First-principles data

Crystal, Space group, Case, Functional, Remark, Theoretical bandgap energy [eV]
Nb4InC2Se(11-20) surface, P-6m2, d_slab = 8.1 Å, HSE06, -, 0.00
ordered CdAl0.5In1.5O4, R-3m, -, sX-LDA, -, 2.52
ordered Cd0.2Hg0.2Zn0.6Te(11-20) surface, R3m, d_slab = 8.8 Å, BEEF-vdW, -, 1.32
Cd2ZnSSe2(11-20) surface, P3m1, d_slab = 8.3 Å, r2SCAN, -, 2.06
HfTiZrS3Se3, R3, -, rev-vdW-DF2, doubtful: the gap is so narrow that the bands may be crossed or inverted, 0.12
BaCaZnN2, I4mm, -, HISS, -, 2.04
BiBO3, P2_1/c, -, HSE06, -, 4.41
Nb3PdS6, R-3, "(11-20) surface, 8.7 Å film", r2SCAN+D3(BJ), -, 0.00